Computed values

Compound, Symmetry, Functional, Result, observed
orthorhombic CsK2TaSe4, Ama2, HSE06 hybrid DFT, calculated least direct gap 3.22 eV; calculated band gap with spin-orbit coupling 3.02 eV, -
orthorhombic strontium pyrotantalate (Sr2Ta2O7), Cmcm, r²SCAN+rVV10, mean surface energy of the equilibrium shape 1.06 J/m²; share of the equilibrium shape on its main form of face 46 %; flatness of the equilibrium shape 1.74; formation energy of a 5 nm particle -3.246 eV per atom, -
tetragonal Ta3Cd, P4/nmm, r2SCAN meta-GGA, volume 18.8 Å³ per atom, -
hexagonal RbLuO2, P63/mmc, r2SCAN meta-GGA, magnetic moment 0.00 μB per atom, -
tetragonal Mg2Zn3As2Te2, P-421m, r²SCAN+rVV10, magnetic moment 0.00 μB per atom, -
tetragonal SnClF3, I41/a, r2SCAN meta-GGA, volume 23.1 Å³ per atom, -
orthorhombic LiAl7As6Se2, Pmc21, r²SCAN+rVV10, calculated band gap 2.15 eV, -
RbKCuVSe4, C2, r²SCAN+rVV10, magnetic moment 0.00 μB per atom, -
tetragonal TaO(AsO4), P41212, DD-r²SCANH with spin-orbit coupling, excess of the least direct gap over the band gap by DD-r2SCANH 0.00 eV, -
cubic neodymium oxide (Nd2O3), Ia-3, HSE06 hybrid DFT, density 6.50 g/cm³; energy above competing phases -494 meV/atom, density 6.63 g/cm³ (bixbyite)
fcc La, Fm-3m, "r²SCAN+rVV10, with faces that a learned potential relaxed and DFT didn't", "formation energy of a 5 nm particle, from slabs that a learned potential relaxed and DFT didn't 0.269 eV per atom", -
orthorhombic ordered Cd0.5Zn0.5O, Pna21, HSE06 hybrid DFT, volume 13.9 Å³ per atom, -